crystal	case	functional	remark	result
Pca2_1 Hf₀.₅Zr₀.₅O₂(111) ferroelectric capacitor with V(111) electrodes under short-circuit boundary conditions	6 cation layers, ordered cation arrangement, mismatch taken up by straining the bcc V, abrupt interfaces, no domain walls, P = 0 taken at cubic fluorite	spin-polarized r2SCAN+rVV10 on geometries relaxed without spin	the same calculation in r2SCAN+rVV10 missed its lab check; an electrode reconstructed; includes any change in the interface's bonding	Φn(P away from electrode) − Φn(P toward electrode) -0.21 eV
dissociation of adsorbed SiH₂F₂ into SiHF₂* and H* on Si-terminated CoSi₂(111)	-	r2SCAN+rVV10//rev-vdW-DF2	not checked against measurements	reaction energy for separately adsorbed reactants and products -1.26 eV